C3H3F3NNaO3S [Pnma] was studied in r2SCAN+rVV10, where its average net Bader charge per Na atom equals 0.91 e, its average net Bader charge per C atom equals 0.95 e, its average net Bader charge per O atom equals -1.41 e, its average net Bader charge per N atom equals -1.39 e, its average net Bader charge per H atom equals 0.12 e and its average net Bader charge per S atom equals 3.53 e.

Within r2SCAN+rVV10, As2Cd2CsK [P4mm, no. 99] is found to have an enthalpy of formation of -0.55 eV per atom.